Calculated properties

1. (100)-oriented TaRuAs surface (F-43m), a half-occupied layer of Ru termination above TaAs, from the bulk band edges: r2SCAN meta-GGA ionization energy 4.33 eV
2. KPt2S3 (R-3m), point defect H_i, under the most favorable growth conditions for the defect: r²SCAN with HSE06 band edges defect formation energy at mid-gap 1.39 eV